First-principles data

4H-SiC, P-vacancy pair (P_{Si}–V_{Si}), 4H polytype, charge -2, spin 1/2, on the hexagonal site of Si and the quasi-cubic site of Si, about C1 symmetry, nucleus: P with 4 C at 1.70 to 1.85 Å, part of the defect, 3.73 Å from the atom with the most spin / HSE06 hybrid DFT (remark: the isotropic part lacks core polarization) / eigenvalue of A(³¹P) closest to zero: -3.04 MHz / intermediate-magnitude principal value of the ³¹P hyperfine tensor: -4.35 MHz / largest-magnitude principal value of the ³¹P hyperfine tensor: -4.82 MHz
α-quartz SiO2, P-P pair (P_{Si}–P_{Si}), charge +1, spin 1/2, about C1 symmetry, nucleus: P with 4 O at 1.50 to 1.55 Å, part of the defect, 3.19 Å from the atom with the most spin / HSE06 hybrid DFT (remark: this charge is never the stable one) / ∫(ρ↑ − ρ↓) dV over the atom's Voronoi cell: 0.013 electrons / spin-up minus spin-down s occupation in the atom's PAW sphere: 0.002 electrons / atomic p spin population ρp (PAW sphere): 0.006 electrons / d contribution to the site's PAW-sphere spin magnetisation: 0.008 electrons
InGaZnO4 with an amorphous structure, reaction Ga-O + H2 → Ga-H + H-O of one molecule with one Ga-O bond, one site chosen for a low-lying TS, bond length 1.89 Å, attacked Ga neighbors: 5 O, leaving O neighbors: 2 Ga + 1 Zn, angles to the bond: 96°, 149° / transition-state theory on r2SCAN+rVV10 (remark: not checked against measurements; a learned potential made the glass; other bonds change too; reducing the cations instead may be far more favourable; includes the molecule's move from another atom, where it may react more easily; the attacked bond doesn't fully break; no tunnelling or back reaction) / log10 prefactor (s⁻¹, incl. ZPE term, 25 °C): 13.7 / log10 prefactor (s⁻¹, incl. ZPE term, 400 °C): 13.3 / log10 prefactor (s⁻¹, incl. ZPE term, 900 °C): 13.1
Si dangling bond (three Si back-bonds) near the interface of SiO2 on Si0.75Ge0.25(001) coherently strained to Si, 0.8 Å into the Si0.75Ge0.25 from interface 2, Fermi level at the VBM of Si0.75Ge0.25, against H2 molecules / HISS (remark: one site in one model; not checked against measurements) / E^f (q = +1), H-passivated site as reference: 1.40 eV / E^f (q = 0), H-passivated site as reference: 1.16 eV / E^f (q = -1), H-passivated site as reference: 2.16 eV
elementary step *Si2H6 + *F → *SiH3SiH2 + *HF on the Si-terminated (011) surface of PtSi (b < a < c setting) / RPBE//rev-vdW-DF2 (remark: only an estimate, as no saddle converged) / activation energy relative to the separately adsorbed reactants: 1.29 eV
SiCl2OH surface species on a Mo3Si(110) slab with silicon termination / RPBE//rev-vdW-DF2 (remark: the same calculation in rev-vdW-DF2 missed its lab check) / energy of formation from H2O(g), SiH4(g), HCl(g) and H2(g): -2.57 eV
gas-phase dissociation VO(OMe)2 → VO(OMe) + OCH3 / PBE0-D3(BJ)//ωB97X-D3(BJ) (remark: not checked against measurements) / bond dissociation energy at 0 K: 4.11 eV
the reaction SiF3CH3* → SiF2CH3* + F* on Si-terminated NbSi2(10-12) / harmonic transition-state theory on RPBE//rev-vdW-DF2 / log10 k_fwd (s⁻¹) at 200 °C: 0.4 / log10 k_fwd (s⁻¹) at 300 °C: 2.4 / log10 k_fwd (s⁻¹) at 400 °C: 3.8 / base-10 logarithm of the per-site reverse rate constant in s⁻¹ at 300 °C and unit coverages: 5.3 / log₁₀ of the surface reaction probability per collision from the gas phase at 300 °C: -14.1
clean Cu(111) surface after uptake of 18.2 O atoms/nm², reaction H2O(g) → O(surface) + H2(g), 0.66 nm² surface cell / r2SCAN+rVV10 (remark: this method missed its lab check; a rebuilt layer, which a real surface needn't reach; r2SCAN+rVV10's magnetism here may be an artefact) / average ΔE of reaction over the coverage range from zero to the present coverage: 0.94 eV
amorphous MoO3 surface bearing 4.1 OH groups per square nanometer, a model of the native oxide on Mo metal, inhibitor layer of ethanol (bound by EtOH + OH* → C2H5O* + H2O), 1.46 nm² supercell / rev-vdW-DF2//r2SCAN+rVV10 (remark: r2SCAN+rVV10 missed its lab check on layers' densities and losses; one patch of a glass that a learned potential made) / saturation coverage, until sites run out or further molecules gain over 0.6 eV less than the first: 3.4 molecules per nm²
Zn2SiO4 with an amorphous structure, reaction Si-O + HF → Si-F + H-O of one molecule with one Si-O bond, one representative site: d(Si–O) = 1.63 Å, attacked Si neighbors 4 O, leaving O neighbors 1 Si + 2 Zn, ∠Si–O–X = 122°, 129° from this bond / r2SCAN on r2SCAN+rVV10 geometries (remark: not checked against measurements; a learned potential made the glass; other bonds change too; the search is unsure in glasses with a metal; the molecule is no longer intact at the start) / initial-state energy (molecule next to the bond) referenced to the free gas and the bare glass: 1.35 eV
non-crystalline In–Ga–Zn oxide with [In]:[Ga]:[Zn] = 2:1:1, O atom (bonded to 4 In at 2.15 to 2.27 Å), quenched structure 7, no defects / r2SCAN meta-GGA (remark: such values missed their lab check; a learned potential made the glass) / ¹⁷O C_Q: -2.98 MHz / η (EFG): 0.88
bare α-Al2O3 (0001) substrate, F atom (in C2H6FSi; bonded to Si, and to Al of the surface) of reacted SiMe3F (split into C2H6FSi (on Al and O) and CH3 (on Al)), surface coverage 0.73 nm⁻² / r2SCAN+rVV10 (remark: other products may be lower) / interatomic distance between bonded F and Si atoms: 1.74 Å / interatomic distance of the F-Al bond (adsorbate to substrate): 1.84 Å / z coordinate relative to the highest non-hydrogen atom of the slab without adsorbate: 1.9 Å
bare Ru(0001), reaction C6H9* + H2O → hexyne + OH* at a full inhibitor layer of 3-hexyne (bound by hexyne → C6H9* + ½ H2; 3.2 per nm²), 1.57 nm² cell, gas at 10 Pa / transition-state theory on optB88-vdW//r2SCAN+rVV10 (remark: r2SCAN+rVV10 missed its lab check on layers' densities and losses; a higher saddle may lie on the way; the loss may only thin the layer) / log10(net TOF / s⁻¹) at 150 °C, without competing reactions: -14.5 / log10(net TOF / s⁻¹) at 250 °C, without competing reactions: -10.3 / log10(net TOF / s⁻¹) at 350 °C, without competing reactions: -7.4 / log10(net TOF / s⁻¹) at 450 °C, without competing reactions: -5.3
a free-standing (011) film of 8 cation layers cut from polar orthorhombic (Pca21) Hf0.5Zr0.5O2, polar axis c, Hf and Zr in alternate planes, 1×2 cell, with 1 × (O²⁻ added on the positive face and O²⁻ taken off on the negative face) per 75 Å² cell / r2SCAN on r2SCAN+rVV10 geometries (remark: not checked against measurements) / specific surface energy (mean of both faces): 1.65 J/m2 / energy with respect to the bulk monoclinic (P21/c) phase: 537.6 meV per cation / ΔE_bulk of the parent phase relative to the m-phase (P21/c): 54.6 meV per cation / vacuum level step across the film (positive-polarization side minus negative-polarization side): -0.17 eV
the aqueous cleavage of the Si-H bond of Si(OH)-H on an edge of a ten-atom cage cut from silicon and capped with H, as on a (100) face (a cluster model of silicon) by HF2⁻, 3 further explicit waters, etchant at 1 mol/L, associative path / LC-ωPBE-D3(BJ)/SMD//B3LYP-D4 (remark: this method missed its lab check) / Gibbs free energy of the reactant complex relative to the separated reactants at 25 °C: 21.6 kJ mol⁻¹ / Gibbs activation energy ΔG‡ of TS1 measured from the separate reactants (2 H transfers with formation of the Si-F bond, 25 °C): 59.6 kJ mol⁻¹ / Gibbs free energy change for forming the intermediate adduct from the separated reactants at 25 °C: 42.2 kJ mol⁻¹ / Gibbs free energy of TS2 (Si–H cleavage and 2 H transfers) relative to the separated reactants at 25 °C: 79.7 kJ mol⁻¹ / Gibbs free energy of the product complex relative to the separated reactants at 25 °C: -58.6 kJ mol⁻¹
amorphous Si3N4 with 4.3×10¹⁴ cm⁻² NH2 and 4.3×10¹⁴ cm⁻² NH, reaction [C6H5O]* + MoO2Cl2 → Cl* + [C6H5O]MoO2Cl at a full inhibitor layer of phenol (bound by phenol → C6H5O* + H*; 1.7 per nm²), less one molecule per cell,, 1.16 nm² supercell / r2SCAN+rVV10 (remark: one patch of a glass that a learned potential made; the slab has a lower form) / Bader charge on the reacting Si atom in the transition state: 3.10 e / Bader charge on the reacting O atom in the transition state: -1.24 e / Bader charge on the reacting Mo atom in the transition state: 2.57 e / Bader charge on the reacting Cl atom in the transition state: -0.75 e
gaseous VO(NH2)2, name: diamidooxovanadium / ωB97M-V//ωB97X-D3(BJ) / V 3d contribution to the hole orbital after ionisation without geometry relaxation: 78 % / V 4s contribution to the hole orbital after ionisation without geometry relaxation: 12 % / N 2p contribution to the hole orbital after ionisation without geometry relaxation: 4 % / rms radius of the hole orbital for vertical ionization: 1.1 Å
an O vacancy near the interface of amorphous Al2O3 on amorphous InGaZnO4, 6.6 Å into the amorphous InGaZnO4 from interface 2, at a site bonded to 2 Ga + 1 In + 1 Zn / r2SCAN meta-GGA (remark: one site in one model; shallow levels aren't counted; a lower structure may be missing) / stable defect charge from VBM to CBM of amorphous InGaZnO4: 2 e
Si, Y interstitial defect, charge-state-specific ground-state geometry / HSE06 hybrid DFT (remark: the spin is unsure) / (+1/0) charge transition level above the VBM at -1.5% hydrostatic volume change: 0.905 eV / (+1/0) charge transition level above the VBM at +1.5% hydrostatic volume change: 0.955 eV / (+1/0) transition level above the valence band maximum under -2% biaxial (001) in-plane strain, for the lowest-energy orientation: 0.869 eV / CTL (+1/0) from the valence band edge at -1% strain, [110] uniaxial loading, most favourable orientation: 0.852 eV / CTL (+1/0) from the valence band edge at +1% strain, [110] uniaxial loading, most favourable orientation: 0.915 eV
gas-phase oxidative addition Ir(EtCp) + CH3OH → IrH(CH3O)(EtCp) / ωB97X-D3(BJ) / first reactant's Hirshfeld charge on iridium: 0.04 e / reacting O-H bond distance in reactant 2: 0.96 Å / BO_Mayer(O–H) of the reacting bond in reactant 2: 0.98 / net atomic charge of O in the second reactant from Hirshfeld analysis: -0.26 e
isolated neutral N–Ru atom pair, classical trajectories on the repulsive branch of the lowest potential curve found, at the stated c.m. energy / scalar-relativistic LDA (remark: not checked against measurements) / momentum-transfer cross section at 100 eV: 2.31 Å² / momentum-transfer cross section at 300 eV: 1.48 Å² / momentum-transfer cross section at 1000 eV: 0.749 Å² / momentum-transfer cross section at 3000 eV: 0.335 Å²
aqueous cleavage of the Si-O bond of Si(OH)3-OAs(OH)2 (a cluster model of arsenic-doped oxide) by acid hydrolysis with H3O⁺, 1 M etchant, 3 more waters treated explicitly, associative channel / ωB97M-V/C-PCM//B3LYP-D4 (remark: this method missed its lab check; the change with temperature is unreliable; probably too high, as the hydronium must stay beside the bond) / log10(k_Eyring/s⁻¹) per bond at 80 °C with 1 mol/L etchant: -0.2 / log10(k_Eyring/s⁻¹) per bond at 160 °C with 1 mol/L etchant: 0.2
gas-phase dissociative ionization e⁻ + MePO3H2 → CH3P(O)OH⁺ + OH + 2 e⁻, parent molecule: methylphosphonic acid / PBE0-D3(BJ)//ωB97X-D3(BJ) (remark: not checked against measurements) / 0 K thermochemical threshold energy: 12.53 eV
HfCl4 adsorbed on bare Cu2O(111), coverage 0.81 per nm², intact / r2SCAN+rVV10 (remark: partly dissociated, with a bond stretched by over 18%; the gap nearly closes, so it's sensitive to the cell and method; a bond of the surface opens) / non-local van der Waals contribution to the adsorption energy: -0.65 eV / ΔZPE of adsorption: 0.03 eV / harmonic wavenumber of the highest-frequency adsorbate mode: 367 1/cm
AlSb, Si-on-Al substitution, +1 charge state, 1 × 10²⁰ defects per cm³, excluding phonon scattering by free carriers / HSE06 (partly with r2SCAN force constants) + T-matrix and Boltzmann transport (remark: the same calculation in r2SCAN missed its lab check on dopants that give free carriers) / mean phonon-defect scattering rate at 0.5 THz (mass perturbation only): 5.2e-06 ns⁻¹ / mean phonon-defect scattering rate at 1 THz (mass perturbation only): 0.00010 ns⁻¹ / mean phonon-defect scattering rate at 1.5 THz (mass perturbation only): 0.00097 ns⁻¹ / mean phonon-defect scattering rate at 2 THz (mass perturbation only): 0.0056 ns⁻¹ / mean phonon-defect scattering rate at 3 THz (mass perturbation only): 0.0072 ns⁻¹
gaseous MoCl4(PMe3)2, name: tetrachlorobis(trimethylphosphine)molybdenum / ωB97M-V//ωB97X-D3(BJ) / cation energy change on optimisation from the neutral molecule's geometry: -0.64 eV / anion energy change on optimisation from the neutral molecule's geometry: -0.35 eV
VSi2 (P6222, no. 180), 0.2 atomic percent excess vanadium / PBEsol + transition-state theory with r2SCAN vibrations (remark: the same calculation in r2SCAN missed its lab check on diffusion in compounds; leaves out a mechanism that could be faster; a lower path may exist) / Ea(Si, ∥ c, 300 °C) for net transport, non-tracer: 2.26 eV / log₁₀ of the c-axis Si diffusivity for net mass transport (not the tracer diffusivity) in cm²/s at 100 °C: -32.8 / log₁₀ of the c-axis Si diffusivity for net mass transport (not the tracer diffusivity) in cm²/s at 300 °C: -22.1 / log₁₀ of the c-axis Si diffusivity for net mass transport (not the tracer diffusivity) in cm²/s at 400 °C: -19.2
aqueous equilibrium C6H11N3O2²⁺ ⇌ C6H10N3O2⁺ + H⁺, ligand, in any protonation state: L-histidinate / ωB97M-V/SMD//B3LYP-D4 with no outer waters and a literature proton hydration energy (remark: this method missed its lab check; the method's mean absolute error on like measurements is 3.0 log units) / negative base-10 logarithm of the acid dissociation constant at 25 °C: -2.0 / ΔG°_rxn(25 °C): -11.5 kJ mol⁻¹
clean Mo(110) compared with amorphous SiO2 with an OH density of 4.1 nm⁻², initial uptake of (tert-butylimido)tris(dimethylamido)tantalum with no inhibitor, P_prec = 10 Pa / transition-state theory on optB88-vdW//r2SCAN+rVV10 (no better than guessing on published processes) (remark: r2SCAN+rVV10 missed its lab check on sticking probabilities; first steps on ideal surfaces, not a film's selectivity; one patch of a glass that a learned potential made; the slab has a lower form; this approach missed its lab check on selectivity; uptake on Mo(110) may be too high) / log10(R_Mo(110)/R_SiO2) for uptake at 150 °C: 0.0 / log10(R_Mo(110)/R_SiO2) for uptake at 250 °C: 0.0 / log10(R_Mo(110)/R_SiO2) for uptake at 350 °C: 0.0
polar Pca2₁ ZrO2 with cation-site fractions of 12.5% In and 12.5% Nb, zero stress, one Zr24In4Nb4O64 special quasirandom structure (SQS) / r2SCAN+rVV10 / density: 6.219 g/cm3 / effective IR-active phonon frequency: 297 1/cm
a-HfO2 with an OH site density of 6.7 sites/nm², reaction O-H* + Hf(NMe2)4 → O-Hf(NMe2)3* + HNMe2 (Hf(NMe2)4 = tetrakis(dimethylamido)hafnium) at a full inhibitor layer of trichloro(propyl)silane (bound by Si(nPr)Cl3 + H* → SiC3H7Cl2* + HCl; 2.5 per nm²), less one molecule per cell,, 1.19 nm² surface unit cell, gas-phase pressure of 10 Pa / transition-state theory on optB88-vdW//r2SCAN+rVV10 (remark: not checked against measurements; a surface atom is drawn up, over an unknown barrier; one patch of a glass that a learned potential made; with estimated vibrations) / log10 of the first-order rate constant for desorption of the gaseous product in s⁻¹ at 250 °C: 12.8